Calculations on one Cl<sub>2</sub> molecule on free-standing monolayer h-BN with a pyrene-shaped 16-atom pore (four fused rings) whose 10 edge atoms are each terminated by one H (the relaxed defect's two sides differ, and one is called the upper, dissociated) with HSE06-D3(BJ) on r2SCAN+rVV10 geometries (remark: bonds of the sheet break open; the molecule pulls one of the sheet's atoms from its place; HCl comes free of the sheet; one such state, which may not be the lowest) yield a calculated E<sub>LUMO</sub> − E<sub>HOMO</sub> at Γ (122 sheet atoms per periodic cell) of 5.54 eV.